In3AlP4 in I-42m, #121 (gap: HSE06, wavelength: 589, thickness: 500) was studied in r2SCAN with independent particles and HSE06's gap, at 589 nm, where its real part of the refractive index at 589 nm (provided the direct gap exceeds the photon energy) equals 3.27 and its birefringence at 589 nm (if below the direct band gap) equals 0.034.
Lu4Al2O9 in P21/c (gap: HSE06, wavelength: 589, thickness: 500) was studied in r2SCAN with independent particles and HSE06's gap, at 589 nm, where its real part of the refractive index at 589 nm (provided the direct gap exceeds the photon energy) equals 1.86 and its birefringence at 589 nm (if below the direct band gap) equals 0.022.